First-principles data

Q: What does r2SCAN ΔSCF on r2SCAN+rVV10 geometries give for an N atom (bonded to 2 C and Si; one of 2 alike) of intact adsorbed SiH(NMe2)3 on NiSi(010) (clean surface, Pnma indexing, b = shortest axis) (adsorption density 0.89 nm⁻²) (remark: its lab check passed, but had no case like this; the thin slab distorts; the surface is metastable, as it has a lower form; at best metastable, as a reacted form is lower; the hole is probably overscreened in this small cell)?
A: The N 1s BE (vs. EF, one-point calibration to experiment) is 398.84 eV.

Task: estimate the DFT-r2SCAN result for an O atom (bonded to 2 In, 1 Ga and 1 Zn; 3.31 Å from the defect) at an O vacancy (charge 0; the missing O was bonded to 1 In and 3 Zn; nearest metals In at 1.5 Å, Zn at 1.5 Å, Zn at 2.4 Å, Zn at 2.9 Å and In at 3.5 Å) in amorphous oxide with a metal composition of In:Ga:Zn = 5:1:6 (remark: not checked against measurements; a learned potential made the glass; it may ionize in a larger cell; with the core hole its sign may differ).
Answer: initial-state O 1s core-level binding energy shift relative to the O average in the defect-free film 0.21 eV and O 1s binding energy shift in the initial-state approximation, relative to the same atom without the defect 0.03 eV

Q: What does r2SCAN + a Boltzmann size-effect model give for LuSi [#63] ((110) surface orientation, [001] transport direction, no grain boundaries, purely diffuse surface scattering) (remark: not checked against measurements; its bulk resistivity comes from a calculation that missed its lab check)?
A: The resistivity at 295 K for a film thickness of 5 nm is 12.7 micro-ohm cm, the resistivity at 295 K for a film thickness of 10 nm is 10.9 micro-ohm cm and the resistivity at 295 K for a film thickness of 20 nm is 10.0 micro-ohm cm.

Q: What does PBE0-D3(BJ)/SMD//B3LYP-D4 with no outer waters give for the aqueous-phase conversion of [AlF5(H2O)]²⁻ to [AlF6]³⁻ by uptake of F⁻ and loss of H2O (remark: the same calculation in ωB97M-V/SMD missed its lab check; the method's mean absolute error on like measurements is 8.8 log units)?
A: The log10 of the association constant at 25 °C is 5.0.

Task: estimate the ωB97X-D3(BJ) result for the transition state of the gas-phase reaction HfCpCl3 + cyclo[CH2SiH2CH2SiH2] → Hf(CH2SiH2CH2SiH2Cl)CpCl2 (singlet path; second reactant: a molecular model of a carbosilane ring of two Si; surface modeled: a low-k organosilicate) (remark: another of the model's groups binds in the highest saddle, which may lie too low).
Answer: magnitude of the imaginary vibrational frequency 192 cm⁻¹, d(Hf–Si) of the additional bond between the reactants 2.85 Å, order of the additional hafnium-silicon bond between the two reacting species from Mayer analysis 0.24, d(Hf–H) of the additional bond between the reactants 2.21 Å, order of the additional hafnium-hydrogen bond between the two reacting species from Mayer analysis 0.20 and net charge of the first reactant fragment from Hirshfeld population analysis -0.02 e

Q: What does PBE0-D3(BJ)/SMD//B3LYP-D4 with 12 explicit outer waters give for the aqueous equilibrium [Ru(H2O)6]³⁺ + C4H4O6²⁻ ⇌ [Ru(C4H4O6)(H2O)4]⁺ + 2 H2O (ligand, in any protonation state: L-tartrate) (remark: the same calculation in ωB97M-V/SMD missed its lab check; the method's mean absolute error on like measurements is 2.2 log units)?
A: The log10 of the association constant at 25 °C is 12.8.

Q: What does DFT-PBEsol give for N at the Σ5 (001) twist grain boundary in fcc Cu (one solute atom per 0.64 nm²) (remark: only its sign in r2SCAN was checked against measurements)?
A: The Δ(2γ_int) per solute atom in the Rice-Wang model, solute at its most stable site on either fracture surface (negative = embrittling) is -1.00 eV.

Q: What does RPBE give for a Cr substitutional on Ti (CrTi) in TiSi2 [#70] (lattice parameters ordered a < b < c) (remark: not checked against measurements)?
A: The relative formation energy of Cr (most stable site = 0) under extreme Ti-rich conditions, at which a native defect forms at no energy cost is 0.00 eV, the relative formation energy of Cr (most stable site = 0) under extreme Si-rich conditions, at which a native defect forms at no energy cost is 0.00 eV and the ΔEf relative to the most stable Cr site (midpoint chemical potentials) is 0.00 eV.

Task: estimate the HSE06 (relaxed in HSE06) result for a V_O+2H complex in a-InGaZnO (In:Ga:Zn = 1:1:2) (Fermi level at the conduction band minimum (CBM), statistics over 8 possible electron trap sites) (remark: a learned potential made the glass; not checked against measurements).
Answer: fraction of sites with stable charge state +2 88 % and fraction of sites with stable charge state 0 12 %

Q: What does r2SCAN+rVV10 give for rock salt AlN with Sc on 66.7% of the cation sites (stress-free, one quasi-random Sc32Al16N48 cell)?
A: The lattice constant a is 4.361 Å.

Q: What does scalar-relativistic LDA give for an isolated pair of neutral Cr and Rh atoms (lowest electronic state found, relative to the separate atoms) (remark: not checked against measurements)?
A: The pair interaction energy at an interatomic distance of 2 Å is -3.879 eV.

Q: What does a collision-limit estimate on ωB97M(2)//PBE0-D3(BJ) give for the gas-phase reaction Ti(SiMe3)4 → Ti(SiMe3)3 + SiMe3 (remark: not checked against measurements)?
A: The log10 of an upper bound on the high-pressure rate constant in s⁻¹ at 200 °C is -3.6, the log10 of an upper bound on the high-pressure rate constant in s⁻¹ at 300 °C is 0.6 and the log10 of an upper bound on the high-pressure rate constant in s⁻¹ at 400 °C is 3.4.

Q: What does harmonic transition-state theory on rev-vdW-DF2 give for loss of the I ligand from Al(CH3CH(CH3)O)I* to form Al(CH3CH(CH3)O)* and I* on Al-terminated gamma-TiAl(110) (remark: this method missed its lab check on barriers)?
A: The log10 of the forward rate constant in s⁻¹ at 200 °C is 5.6, the log10 of the forward rate constant in s⁻¹ at 300 °C is 6.8, the log10 of the forward rate constant in s⁻¹ at 400 °C is 7.7 and the log₁₀(k_−1/s⁻¹), reverse step, per site with θ = 1 for each reacting adsorbate, T = 300 °C is 12.0.

Task: estimate the optB88-vdW on rev-vdW-DF2 geometries result for an ordered monolayer of the phosphonic acid C4H11O3P (R-PO(OH)2 → RPO3H* + H*, R = butyl, H* on a surface anion) on bare wurtzite ZnO(10-10) (2.39 molecules per nm², 2 per cell) (remark: not checked against measurements; protons moved, so the layer isn't quite the equation's product).
Answer: energy change per molecule on reaction of the gas with the uncoated surface (negative if energy is released) -3.83 eV

Task: estimate the PBE0-D3(BJ)//ωB97X-D3(BJ) result for the gas-phase dissociative ionization e⁻ + SnF4(OMe2) → SnF4 + Me2O⁺ + 2 e⁻ (remark: not checked against measurements).
Answer: thermodynamic threshold (T = 0 K) 10.42 eV

Q: What does ωB97M-V//ωB97X-D3(BJ) give for gaseous ZrCl3(Me-amd) (name: trichloro(N,N'-dimethylacetamidinato)zirconium)?
A: The N 2p character of the orbital vacated on vertical ionization is 81 %, the H 1s character of the orbital vacated on vertical ionization is 10 % and the √⟨r²⟩ of the orbital emptied upon vertical ionization is 1.9 Å.

Task: estimate the ωB97M-V/SMD//B3LYP-D4 result for the third transition state in the aqueous cleavage of the Si-Si bond of Si(GeH3)2(OH)-SiH3 (a cluster model of SiGe) by F⁻ (3 further explicit waters, etchant at 1 mol/L, associative path; at this point: H transfer).
Answer: net atomic charge of the silicon centre from intrinsic atomic orbitals 1.17 e and IAO atomic charge on the departing Si atom -0.09 e

Task: estimate the ωB97M(2)//PBE0-D3(BJ) result for the gas-phase reaction BMe2(StBu) → BMe2 + StBu (remark: not checked against measurements).
Answer: enthalpy of bond dissociation at 298 K 443.2 kJ/mol

Task: estimate the HSE06 on r2SCAN geometries result for an O atom (bonded to 1 In and 3 Ga; 3.04 Å from the defect) at an O vacancy holding one H (charge -1; as H on metal; the missing O was bonded to 1 In and 3 Ga; nearest metals In at 2.0 Å, Ga at 2.1 Å, Ga at 2.2 Å, Ga at 2.4 Å and Ga at 3.2 Å) in amorphous ternary oxide containing indium and gallium in a mole ratio of 1 to 2 (remark: such values missed their lab check; a learned potential made the glass; metals trap two of the electrons, and in HSE06 such forms are almost never as stable as charge +1; the sign means little, as η is near 1).
Answer: electric quadrupole coupling constant C_Q of the O-17 nucleus -1.90 MHz

Q: What does LDA on r2SCAN geometries give for slip along [001] on the (110) plane of GaRu [#221] (remark: not checked against measurements)?
A: The unstable SFE with out-of-plane relaxation only is 850 mJ/m².

Q: What does DFT-r2SCAN give for F on O's site in a stack of amorphous ZrO2 between TiN(001) electrodes (2.0 Å from the electrode's outer plane at interface 1, at a site bonded to 1 Ti + 3 Zr, 8.6×10¹³ per cm²) (remark: one site in one model; includes another atom's leaving its site; includes a wider rearrangement of the stack; the oxide holds a little charge at the Fermi level; only its sign was checked against measurements)?
A: The electron barrier shift (positive for an increase in effective work function) is -0.11 eV.

Q: What does transition-state theory on r2SCAN+rVV10 give for MoO2Cl2 adsorbed on a full inhibitor layer of dichlorodimethylsilane (bound by SiMe2Cl2 + H* → SiC2H6Cl* + HCl; 2.8 per nm²) on amorphous SiO2 with 4.1 OH per nm² (1.45 nm² cell, gas at 10 Pa) (remark: not checked against measurements; one patch of a glass that a learned potential made; the slab has a lower form; with estimated vibrations)?
A: The log10 of the equilibrium fractional coverage by the intact molecule at 400 °C, ignoring reactions is -10.0.

Q: What does HSE06-D3//r2SCAN+rVV10 give for XeF2 adsorbed on a free monolayer of h-BN (coverage 0.74 per nm², intact) (remark: not checked against measurements; at best metastable, as a reacted form is lower in r2SCAN+rVV10)?
A: The binding energy to the surface (negative if bound) is -0.27 eV.

Q: What does DFT-r2SCAN give for an O atom (bonded to 2 Ga and 1 Zn at 1.81 to 2.04 Å) in amorphous InGaZnO4 of low density (4.75 g/cm³) (defect-free, quenched sample 4) (remark: such values missed their lab check; a learned potential made the glass; the sign means little, as η is near 1)?
A: The electric quadrupole coupling constant C_Q of the O-17 nucleus is -3.31 MHz and the quadrupole asymmetry parameter η is 0.98.